cobalt metal, thin (0001)-oriented layer, ca. 10 Å thick, outermost cobalt exchanged for iridium / LDA / electron work function 5.72 eV
(100) Cd3S2Te surface [#44], 8.5 Å thick film / HSE06 / surface energy σ 0.29 J m-2
Cs2NaTlF6 [Fm-3m], Au substituting for Tl, 1 in 4 / TASK / total spin moment ms of the cell 1.996 Bohr magnetons / maximum local spin moment 1.133 Bohr magnetons
Hf4IrRu3, thin (100)-oriented layer, ≈11-Å-thick layer, film plane {110} in the underlying cubic frame, outermost Ru exchanged for Pt / GGA-PBEsol / electron work function 4.05 eV